[optB86b-vdW] SrAuSi3 (I4mm): V/N = 19.4 Å³ per atom
[r²SCAN0] rock-salt RbF (Fm-3m): E_f = -2.90 eV atom⁻¹; vs observed: formation enthalpy -553.4 kJ/mol, or -2.868 eV/atom (298 K)